First-principles data

1. tmeda adsorbed on Al-terminated NiAl(100), tmeda: tetramethylethylenediamine: optB88-vdW//rev-vdW-DF2 (remark: the same calculation in rev-vdW-DF2 missed its lab check) Ead (negative = bound) -1.83 eV, E_form (ref. CH4(g), NH3(g), H2(g)) 3.89 eV
2. AlH(CH3)I on the θ-CuAl2(101) surface terminated by Al and Cu: r2SCAN+rVV10//rev-vdW-DF2 (remark: the same calculation in rev-vdW-DF2 missed its lab check) Ead (negative = bound) -1.95 eV, energy of formation from Al(s), CH4(g), HI(g) and H2(g) -1.78 eV
3. adsorbed NbF5 on the Si-terminated (10-12) surface of NbSi2 at a preadsorbed Si coverage of 13.7 atoms nm⁻², 1.53 nm² cell: r2SCAN+rVV10//rev-vdW-DF2 (remark: the same calculation in rev-vdW-DF2 missed its lab check on clean surfaces; a ligand has nearly left the adsorbed molecule; the layer has a lower arrangement that the search missed) Ead (negative = bound) -1.10 eV, change in adsorption energy relative to the clean surface (positive = weaker binding) -0.08 eV
4. CHF3 adsorbed on fluorinated anatase TiO2(101), with 5.2 terminal F and 5.2 bridging F per nm², coverage 0.86 per nm², intact: RPBE-D3//r2SCAN+rVV10 (remark: not checked against measurements) energy of adsorption, negative when adsorption is favorable -0.14 eV
5. NH2/TiC(100), clean surface, coverage 0.82 per nm², intact: r2SCAN+rVV10 (remark: this method missed its lab check) energy of adsorption, negative when adsorption is favorable -2.28 eV
6. HI adsorbed on Mo(110) precovered with 10.7 F per nm², 1.12 nm² cell: RPBE//rev-vdW-DF2 (remark: the same calculation in rev-vdW-DF2 missed its lab check on clean surfaces; an adsorbed state may be short-lived; the layer has a lower arrangement that the search missed) Ead (negative = bound) 0.10 eV, change in adsorption energy relative to the clean surface (positive = weaker binding) 0.42 eV
7. Ru(tmm)(CO)3 adsorbed on Ru(10-15) precovered with 8.9 CO per nm², 1.69 nm² cell, tmm: trimethylenemethane: RPBE//rev-vdW-DF2 (remark: the same calculation in rev-vdW-DF2 missed its lab check on clean surfaces; an adsorbed state may be short-lived) Ead (negative = bound) 1.41 eV
8. SiMe4 adsorbed on Si(100)-(2×1), with one NH2 and one H on each dimer, and every NH2 on the same side of the row, coverage 0.85 per nm², intact: RPBE-D3//r2SCAN+rVV10 (remark: not checked against measurements) energy of adsorption, negative when adsorption is favorable -0.40 eV
9. Al(N(CH3)2)2(Me-amd) adsorbed on Al/Cu-terminated η2-CuAl(001) (axes b < c < a), Me-amd: N,N'-dimethylacetamidinate: optB88-vdW//rev-vdW-DF2 (remark: the same calculation in rev-vdW-DF2 missed its lab check) Ead (negative = bound) -3.19 eV, energy of formation from Al(s), CH4(g), NH3(g) and H2(g) 3.12 eV
10. aniline adsorbed on Pt(111), with a quarter layer of O in fcc hollows (2×2), coverage 0.94 per nm², intact: r2SCAN+rVV10 (remark: not checked against measurements; a bond of the surface opens) energy of adsorption, negative when adsorption is favorable -2.03 eV
11. CoCp2 adsorbed on GaN(0001), with OH on three in four of the top Ga atoms and H2O on the rest, coverage 0.95 per nm², intact: HSE06-D3//r2SCAN+rVV10 (remark: not checked against measurements; the program warned about an electronic state; the gap nearly closes, so it's sensitive to the cell and method; the slab has an unscreened polarization field; the surface is metastable, as it has a lower form) energy of adsorption, negative when adsorption is favorable -0.52 eV
12. HCl adsorbed on Al-terminated Al3Ta(110) precovered with 9.3 C per nm², 1.4 nm² cell: rev-vdW-DF2 (remark: this method missed its lab check on clean surfaces; the surface itself rearranges; an adsorbed state may be short-lived; the layer has a lower arrangement that the search missed; the search may have missed a lower arrangement of the layer; may include a further rebuilding of the surface) Ead (negative = bound) -0.42 eV, change in adsorption energy relative to the clean surface (positive = weaker binding) -0.14 eV
13. Si3H8 on Si-terminated CoSi2(111) with 1.8 preadsorbed PF3 per nm², 1.12 nm² cell: optB88-vdW//rev-vdW-DF2 (remark: the same calculation in rev-vdW-DF2 missed its lab check on clean surfaces) Ead (negative = bound) -0.76 eV, change in adsorption energy relative to the clean surface (positive = weaker binding) -0.13 eV
14. NH3 adsorbed on NH-precovered Ir(211) with 9.1 NH per nm², 1.09 nm² cell: optB88-vdW//rev-vdW-DF2 (remark: the same calculation in rev-vdW-DF2 missed its lab check on clean surfaces) Ead (negative = bound) -0.94 eV, change in adsorption energy relative to the clean surface (positive = weaker binding) 0.49 eV
15. WOF4 adsorbed on Si-terminated tetragonal WSi2(112) precovered with 14.5 Si per nm², 1.24 nm² cell: r2SCAN+rVV10//rev-vdW-DF2 (remark: the same calculation in rev-vdW-DF2 missed its lab check on clean surfaces; an adsorbed state may be short-lived; the search may have missed a lower arrangement of the layer) Ead (negative = bound) -0.80 eV, change in adsorption energy relative to the clean surface (positive = weaker binding) -0.17 eV
16. hexafluoroacetylacetone (enol) adsorbed on hydroxylated monoclinic HfO2(-111), with 2.3 terminal OH, 2.3 bridging OH and 2.3 H2O per nm², coverage 0.76 per nm², intact: RPBE-D3//r2SCAN+rVV10 (remark: not checked against measurements; at best metastable, as a reacted form is lower in r2SCAN+rVV10; a bond of the surface opens) energy of adsorption, negative when adsorption is favorable -0.05 eV
17. AlMe2(OiPr) adsorbed on bare hexagonal La2O3(0001), coverage 0.83 per nm², intact: ωB97M-V//r2SCAN+rVV10 (remark: not checked against measurements; counts from the monomer, though the vapour can be largely dimers) energy of adsorption, negative when adsorption is favorable -3.16 eV
18. Ni(iPr-amd)2 adsorbed on Al-terminated Ni2Al3(10-11), iPr-amd: N,N'-diisopropylacetamidinate: r2SCAN+rVV10//rev-vdW-DF2 (remark: the same calculation in rev-vdW-DF2 missed its lab check; some starts fell apart, so it may be short-lived) Ead (negative = bound) -5.25 eV, energy of formation from Ni(s), CH4(g), NH3(g) and H2(g) 11.59 eV
19. Rh(EtCp)(cod) adsorbed on Rh(111) precovered with 5.7 NH per nm², 1.57 nm² cell, cod: 1,5-cyclooctadiene: optB88-vdW//rev-vdW-DF2 (remark: the same calculation in rev-vdW-DF2 missed its lab check on clean surfaces) Ead (negative = bound) -1.24 eV
20. Si2H6 adsorbed on Ru/Si-terminated CsCl-type RuSi(110) precovered with 2.1 tmm per nm², 0.97 nm² cell, tmm: trimethylenemethane: optB88-vdW//rev-vdW-DF2 (remark: the same calculation in rev-vdW-DF2 missed its lab check on clean surfaces; an adsorbate has partly split; it may split as it lands) Ead (negative = bound) -2.45 eV, change in adsorption energy relative to the clean surface (positive = weaker binding) 0.10 eV
21. adsorbed CH3 on RhAl(110) (mixed Al/Rh termination, Al(CH3) precoverage 5.9 nm⁻²), 1.01 nm² cell: r2SCAN+rVV10//rev-vdW-DF2 (remark: the same calculation in rev-vdW-DF2 missed its lab check on clean surfaces; the layer rearranges into a higher form than its reference, and a lower one may exist) Ead (negative = bound) -1.11 eV, change in adsorption energy relative to the clean surface (positive = weaker binding) 0.80 eV
22. N2/In0.5Ga0.5As(110), clean surface, coverage 0.69 per nm², intact: r2SCAN+rVV10 (remark: this method missed its lab check; the alloy is an ordered stand-in) energy of adsorption, negative when adsorption is favorable -0.19 eV
23. GaEt3 adsorbed on Ge(100)-(2×1), with one Cl on each dimer atom, coverage 0.78 per nm², intact: r2SCAN+rVV10 (remark: not checked against measurements; at best metastable, as a reacted form is lower in r2SCAN+rVV10) energy of adsorption, negative when adsorption is favorable -0.54 eV
24. Ti(N(CH3)2)2Cl2 adsorbed on Si-terminated C54-TiSi2(111) precovered with 3.7 N(CH3)2 per nm², 1.36 nm² cell: r2SCAN+rVV10//rev-vdW-DF2 (remark: the same calculation in rev-vdW-DF2 missed its lab check on clean surfaces) Ead (negative = bound) -0.53 eV
25. Si2Cl6 adsorbed on Si-terminated IrSi(011) (axes b < a < c) precovered with 19.1 Ir per nm², 1.57 nm² cell: optB88-vdW//rev-vdW-DF2 (remark: the same calculation in rev-vdW-DF2 missed its lab check on clean surfaces; the surface itself rearranges) Ead (negative = bound) -0.90 eV
26. dicobalt hexacarbonyl tert-butylacetylene adsorbed on hydroxylated β-Ga2O3(010), with 5.8 terminal OH and 5.8 bridging OH per nm², coverage 0.73 per nm², intact: RPBE-D3//r2SCAN+rVV10 (remark: not checked against measurements) energy of adsorption, negative when adsorption is favorable -0.80 eV
27. CF2 adsorbed on Cu(100), with half a layer of Cl in fourfold hollows (c(2×2)), coverage 0.99 per nm², intact: r2SCAN+rVV10 (remark: not checked against measurements; a bond of the surface opens) energy of adsorption, negative when adsorption is favorable -0.28 eV
28. Ru(tmm)(CO)3 adsorbed on Al-terminated RuAl(100) precovered with 16.1 H per nm², 1.61 nm² cell, tmm: trimethylenemethane: optB88-vdW//rev-vdW-DF2 (remark: the same calculation in rev-vdW-DF2 missed its lab check on clean surfaces) Ead (negative = bound) -2.18 eV, change in adsorption energy relative to the clean surface (positive = weaker binding) -0.47 eV
29. SiH2(NHtBu)2 adsorbed on 4H-SiC(0001), with one H on each top Si atom, coverage 0.64 per nm², intact: HSE06-D3//r2SCAN+rVV10 (remark: not checked against measurements) energy of adsorption, negative when adsorption is favorable -0.66 eV
30. Si2H6 on Si-terminated NiSi2(111) with 1.7 preadsorbed PF3 per nm², 1.15 nm² cell: rev-vdW-DF2 (remark: this method missed its lab check on clean surfaces) Ead (negative = bound) -0.42 eV, change in adsorption energy relative to the clean surface (positive = weaker binding) -0.06 eV
31. SiH2(NEt2)2 adsorbed on bare Ta(110), coverage 0.81 per nm², intact: vdW-DF2 (remark: the same calculation in r2SCAN+rVV10 missed its lab check; at best metastable, as a reacted form is lower in r2SCAN+rVV10) energy of adsorption, negative when adsorption is favorable -1.62 eV
32. bare m-WO3(001) with adsorbed PH3, coverage 0.92 per nm², intact: HSE06-D3//r2SCAN+rVV10 (remark: not checked against measurements) energy of adsorption, negative when adsorption is favorable -0.88 eV